With GGA-PBEsol, we obtain for BaAl₂Ga₂O₇ (space group P6₃/m) (under 1.5 GPa) a harmonic mean of the directional hole effective masses of 2.205 m_e.
Calculations on ordered WS₁.₅Se₀.₅ (space group Cm) (biaxial ε_∥ = -1.2%, (100) plane) with r2SCAN+rVV10 yield a harmonic mean of the directional hole effective masses of 0.746 m_e.